Calculated properties

- Mo(110) surface with a 1/2 ML (2×1) oxygen overlayer in threefold sites, surface Mo atom (bonded to O and 10 Mo, and to N of the adsorbate; 0.9 Å below the adsorbate-free surface's top heavy atom; one of 2 alike) beside the adsorbed product of the step Ti(NMe2)4 → Ti(NMe2)3* + NMe2*, θ = 0.89 nm⁻²: PBEsol ΔSCF on r2SCAN+rVV10 geometries (remark: its lab check passed, but had no case like this; the product may have lower forms) EB(Mo 3d5/2) (EF = 0, calibrated to one experimental line) 227.99 eV, Mo 3d5/2 binding energy shift relative to the substrate peak 0.10 eV